## Ti<sub>3</sub>Ni in Pm-3n, No. 223, no spin
r2SCAN results
cell volume per atom: 15 A^3/atom

## LaV<sub>2</sub>Ru<sub>2</sub>Cu in Cmcm, No. 63
r²SCAN+rVV10 results
ΔE<sub>f</sub>: -0.3 eV per atom

## V<sub>2</sub>MoO<sub>6</sub>F<sub>4</sub> in Fmm2, No. 42
r²SCAN+rVV10 results
net spin moment: 0.0 Bohr magnetons per atom

## Re<sub>3</sub>Ni<sub>4</sub>Ir in P-6m2, No. 187
r2SCAN results
net spin moment: 0.2 Bohr magnetons per atom